BaPd2Sn2 (space group P4/nmm), (100) surface, 7.1 Å film; r2SCAN; E_vac − EF: 3.48 eV
GaSnBi intermetallic (space group I4mm, tetragonal), (110) face, 12.2 Å film; r2SCAN (remark: doubtful); mean density of states in a window of roughly ±0.2 eV centred on EF: 0.405 states/eV per atom
La3Ir intermetallic, (100) thin film, about 11 Å thick, with Pr for the outermost La; PBEsol; average nearest-neighbor distance: 2.791 angstrom; thickness between the outermost atoms: 10.03 angstrom; distance from a substituent to the closest unsubstituted atom of the slab: 2.615 angstrom
scandium selenide (Sc2Se) (space group P6_3/mmc, hexagonal), (10-11) face, 8.9 Å film; r2SCAN; mean density of states in a window of roughly ±0.2 eV centred on EF: 1.044 states/eV per atom
Co2PtNi2Al5 intermetallic (space group P4/mmm, tetragonal), (110) face, 6.0 Å film; r2SCAN+rVV10; surface formation energy: 2.21 J/m²
Ta2Mo3C2N3 (space group P3m1, trigonal); HSE06 (remark: doubtful); mean density of states in a window of roughly ±0.4 eV centred on EF: 0.172 states/eV per atom
Hf4FeGa intermetallic (space group P4/mcc, tetragonal); PBEsol (remark: without LO-TO splitting); ω_max(Γ): 256 cm-1
vanadium tungsten silicide (VW4Si3) (space group I4/mcm, tetragonal); HSE06; mean density of states in a window of roughly ±0.4 eV centred on EF: 0.388 states/eV per atom
CoCuAl2 (space group Cmme); r2SCAN; mean density of states in a window of roughly ±0.4 eV centred on EF: 0.150 states/eV per atom
VSnS2Se2 (space group Pm, monoclinic), P replacing Se (P_Se) (site 1 of 4), 25% P; rVV10; mean density of states in a window of roughly ±0.4 eV centred on EF: 0.532 states/eV per atom; spin polarisation in the vicinity of the Fermi level: 19.59 %; total magnetization of the cell: 0.689 μ_B; maximum local spin moment: 0.731 μ_B
magnesium silver indium selenide (Mg2AgInSe4) (space group Cm, monoclinic), (010) face, 8.5 Å film; PBEsol; computed bandgap energy: 1.30 eV
Pb7GaSn intermetallic (space group P312, trigonal); r2SCAN (remark: doubtful); mixing enthalpy with respect to P-31m Pb7Sn2 and P-31m Pb7Ga2: -9.730 meV atom⁻¹
lanthanum molybdenum oxide (La3MoO6) (space group R-3, rhombohedral), neutral H interstitial (H_i), 40-atom cell; HSE06 (remark: not the ground state; doubtful: two programs disagree under PBEsol); total magnetization of the cell: 11 μ_B
B2PSb (space group R3m, rhombohedral); HSE06; computed smallest direct gap: 2.255 eV
strontium platinum germanide (SrPtGe) (space group P2_13, cubic), (001) face, 6.6 Å film; r2SCAN+D3(BJ)+SOC; E_vac − EF: 3.35 eV
K2NaLiPbO4 (space group Cm, monoclinic); PBEsol (remark: doubtful: the cell and its end members may not have kept one structure); mixing enthalpy with respect to C2/m K2Li2PbO4 and C2/m K2Na2PbO4: 58.28 meV atom⁻¹